Cu (space group Fm-3m), Cl-P pair (Cl on Cu's site and P on Cu's site), 108-site supercell, 3.65 Å apart, on lattice sites 3.57 Å apart, sharing 4 host neighbours / DFT-r2SCAN / change in the relaxation volume on pairing: 0.1 Å³ / largest displacement of a host atom: 0.10 Å / Bader charge of Cl: -0.61 e / shortest Cl-Cu distance: 2.55 Å / displacement of Cl off the lattice site: 0.11 Å / Bader charge of P: -0.60 e
InGaZnO₄ in the amorphous state, O atom (bonded to 2 In and 2 Zn at 1.90 to 2.35 Å), defect-free, quenched sample 8 / r2SCAN with semicore states (remark: such values missed their lab check; a learned potential made the glass) / quadrupole coupling C_Q of ¹⁷O: 3.01 MHz
clean NiSi(010) surface (indexed in Pnma with b as the shortest axis), Cl atom (bonded to Si of the surface) of reacted SiHCl3 (split into Cl2HSi (on Ni and Si) and Cl (on Si)), coverage 0.89 per nm² / r2SCAN on r2SCAN+rVV10 geometries (remark: the thin slab distorts; the surface is metastable, as it has a lower form; other products may be lower) / Bader charge of Cl (ground state): -0.76 e / Bader charge of Cl (with the core hole, counting its charge): -0.09 e / adsorbate's gain of Bader electrons with the core hole (which overstates the charge transfer): 0.44
the reaction CH3NCH2* → CH3NCH* + H* on Si/Ti-terminated C54-TiSi2(131) (axes a < b < c) / r2SCAN+rVV10//rev-vdW-DF2 (remark: not checked against measurements) / reaction energy (each species adsorbed separately): 0.14 eV
CO on beta-Si₃N₄ (0001) having 6.0 NH₂/nm² plus 6.0 NH/nm², coverage 0.67 per nm², intact / r2SCAN+rVV10 (remark: at best metastable, as a reacted form is lower in r2SCAN+rVV10) / net Bader charge on the adsorbate: -0.02 e / vacuum level shift on adsorption: 0.07 eV
Ir(111)-(2×2)-O (θ = 1/4, fcc sites), N atom (bonded to O, and to Ir of the surface) of intact adsorbed NO, coverage 0.98 per nm² / PBEsol ΔSCF on r2SCAN+rVV10 geometries / core-level N 1s binding energy (from the Fermi level, calibrated to one measured line): 400.85 eV
H-decorated O vacancy near the interface of amorphous SiO₂ on amorphous InGaZnO₄ (interface model 2), 1.8 Å into the amorphous SiO2 from interface 2 / DFT-HSE06 (remark: one site in one model; the passivant doesn't stay bonded at the defect; includes a wider rearrangement of the stack; its depth differs with its charge; this method missed its lab check) / transition level above valence band of amorphous InGaZnO4 (+3/+1): 2.06 eV
H + Sc system (two neutral atoms in free space), lowest electronic state found, relative to the separate atoms / scalar-relativistic r2SCAN (remark: not checked against measurements) / interaction energy (0.25 Å apart): 362.8 eV / interaction energy (0.3 Å apart): 252.7 eV / interaction energy (0.35 Å apart): 179.4 eV / interaction energy (0.4 Å apart): 129.3 eV / interaction energy (0.45 Å apart): 94.40 eV / interaction energy (0.5 Å apart): 69.88 eV
amorphous phase of In-Ga-Zn-O with 2:1:1 cation stoichiometry, O atom (bonded to 2 In and 1 Zn; to 2 In and 2 Zn without the defect; 3.06 Å from the defect) at interstitial H (charge -1; as a hydroxyl; nearest metals In at 2.5 Å, Zn at 2.6 Å, Ga at 2.6 Å, In at 2.6 Å and In at 3.0 Å) / DFT-r2SCAN (remark: not checked against measurements; a learned potential made the glass; it may ionize in a larger cell; metals trap two of the electrons, and in HSE06 such forms are almost never as stable as charge +1; includes a lasting rearrangement of the glass; without the cell's charged background, about 0.2 eV higher per unit of positive charge; with the core hole its sign may differ) / initial-state O 1s binding-energy shift (relative to its element's mean in the defect-free film): -0.28 eV / initial-state O 1s binding-energy shift (relative to the same atom without the defect): -0.50 eV
bare α-Al2O3(0001), N atom (in C6H16NSi; bonded to 2 C and Si, and to Al of the surface) of reacted SiH3(NiPr2) (split into C6H16NSi (on Al and O) and H (on Al)), coverage 0.73 per nm² / HSE06 ΔSCF on r2SCAN+rVV10 geometries (remark: its lab check passed, but had no case like this; other products may be lower) / core-level N 1s binding energy (from the vacuum level of the adsorbate-free surface, calibrated to one measured line): 404.66 eV
a free-standing (010) film of 6 cation layers cut from polar orthorhombic (Pca21) ZrO2, polar axis c, at +1.5% biaxial strain, bare / r2SCAN+rVV10 (remark: this method missed its lab check; it may have no barrier to the lower form; only metastable) / change from the bulk in the spacing between cation layers 1 and 2 (counted from the surface, mean of both faces): -4.3 % / change from the bulk in the spacing between cation layers 2 and 3 (counted from the surface, mean of both faces): 0.5 % / change from the bulk in the spacing between cation layers 3 and 4 (counted from the surface, mean of both faces): -1.3 %
reaction SiN* → N* + Si* on Ru/Si-terminated CsCl-type RuSi(110) / RPBE//rev-vdW-DF2 (remark: not checked against measurements) / reaction energy (each species adsorbed separately): 0.69 eV
gas-phase reaction TaBr → Ta + Br / a collision-limit estimate on CCSD(T)//PBE0-D3(BJ) (remark: not checked against measurements; spin-orbit coupling is treated only roughly; a ground state's spin is unsure) / log10 of an upper bound on the high-pressure rate constant in s⁻¹ (200 °C): -22.4 / log10 of an upper bound on the high-pressure rate constant in s⁻¹ (300 °C): -16.0 / log10 of an upper bound on the high-pressure rate constant in s⁻¹ (400 °C): -11.4
Zn2SnO4 (space group P4122), Ca on Sn's site / r2SCAN with HSE06 band edges (remark: a further charge may be stable) / highest stable charge: -1 e / lowest stable charge: -2 e
a free-standing (001) film of 4 cation layers cut from monoclinic (P21/c) Hf0.5Zr0.5O2, Hf and Zr in alternate planes, with 2 H2O taken up on each face per 27 Å² cell / one-shot HSE06 on r2SCAN+rVV10 orbitals and geometries (remark: this method missed its lab check; sensitive to the arrangement of H; the k-mesh can miss a band edge) / ionisation energy (from the bulk band edge, face with the higher vacuum level): 7.16 eV / ionisation energy (from the bulk band edge, face with the lower vacuum level): 6.98 eV
Σ = 5 (210) symmetric tilt boundary about [001] in fcc aluminum decorated with substitutional cadmium, one Cd atom per 0.18 nm² of boundary, pulled along its normal at 0 K with the lateral lattice held, 32-site bicrystal 4.0 Å across at its narrowest with boundaries 15 Å apart, strain counted from the clean bicrystal's length, tension positive / RPBE (remark: not fully relaxed) / normal stress (at 15% strain): 3.1 GPa
gaseous GeMe2(OH)2⁺, doublet, cation of: dihydroxydimethylgermane / ωB97X-D3(BJ) / Hirshfeld charge on the Ge atom: 0.67 e / least positive Hirshfeld charge on one methyl ligand: 0.14 e / most positive Hirshfeld charge on one methyl ligand: 0.31 e / Hirshfeld charge on each hydroxo ligand: -0.05 e / Hirshfeld spin population on the Ge atom: 0.12 / lowest Hirshfeld spin population on one methyl ligand: 0.09
otherwise H-saturated Si(001)(2×1), reaction CH3* + H* → CH4(g) (recombinative desorption) at facing atoms of two dimer rows (Ge-CH3 and Ge-H), 2.36 nm² cell / RPBE//r2SCAN+rVV10 (remark: r2SCAN+rVV10 missed its lab check on barriers; a state with two lone dangling bonds may have a lower, spin-polarized form) / activation barrier (from the start of the path): 2.23 eV / reverse barrier (from the adsorbed products): 1.14 eV
RuAl (ruthenium aluminide) (space group No. 221), under a constant hydrostatic tension of 2 GPa, in shear on (110) along [001], other stresses relaxed, stress and strain counted from the hydrostatic state / DFT-r2SCAN (remark: run without spin, though a magnetic state lies lower at the highest stress; past the first instability in r2SCAN) / volume change (at 21% shear strain): 2.7 % / volume change (at 22.7% shear strain): 3.1 % / volume change (at 24.5% shear strain): 3.5 % / volume change (at 28% shear strain): 4.4 %
Mo(N(CH3)2)4 adsorbed on Mo(110) / r2SCAN+rVV10//rev-vdW-DF2 (remark: the same calculation in rev-vdW-DF2 missed its lab check; some starts fell apart, so it may be short-lived) / adsorption energy (negative if bound): -4.40 eV / formation energy (against Mo(s), CH4(g), NH3(g) and H2(g)): 5.84 eV
bixbyite In2O3 (space group Ia-3), Cu on In's site, on the In site with 6 O neighbours at a mean 2.18 Å, net spin 2 μB at charge 0 and 1 μB at charge -1, in a metastable form at charge -1 / DD-r2SCAN (remark: the host also self-traps holes; such barriers missed their lab check, and real ones can be far lower) / Marcus capture barrier (hole capture at charge -1): 0.37 eV
Ca + Ta system (two neutral atoms in free space), lowest electronic state found, head-on collision, by centre-of-mass energy / scalar-relativistic r2SCAN (remark: not checked against measurements; lacks spin-orbit coupling, which matters here) / distance of closest approach (at 1 eV): 2.011 Å / distance of closest approach (at 3 eV): 1.845 Å / distance of closest approach (at 10 eV): 1.605 Å / distance of closest approach (at 30 eV): 1.358 Å / distance of closest approach (at 100 eV): 1.076 Å
amorphous SiO₂ surface with an OH density of 4.1 nm⁻², inhibitor layer of acetylacetone (enol) (bound by Hacac → C5H7O2* + H*, opening a bond of the surface), 1.45 nm² cell / r2SCAN+rVV10 (remark: this method missed its lab check on layers' densities and losses; one more molecule would fit; one patch of a glass that a learned potential made; the slab has a lower form; this layer may not form) / saturation coverage (until sites run out or further molecules gain over 0.7 eV less than the first): 0.7 molecules per nm²
the aqueous cleavage of the Si-Si bond of SiH2F-SiH3 (a cluster model of silicon) by OH⁻, 3 further explicit waters, etchant at 1 mol/L, associative path / ωB97M-V/C-PCM//B3LYP-D4 (remark: this method missed its lab check) / Gibbs energy of the reactant complex relative to the separated reactants (25 °C): 38.5 kJ/mol / Gibbs energy of the first intermediate relative to the separated reactants (adduct, 25 °C): -25.9 kJ/mol / Gibbs energy of the second transition state relative to the separated reactants (Si-Si breaks, 25 °C): -11.3 kJ/mol / Gibbs energy of the second intermediate relative to the separated reactants (with the bond broken and a new group on the center, 25 °C): -17.2 kJ/mol / Gibbs energy of the product complex relative to the separated reactants (25 °C): -126.4 kJ/mol